DFT results

## hcp Hf
r2SCAN results
out-of-plane (c-axis) ρλ product: 12.21 10⁻¹⁶ Ω m²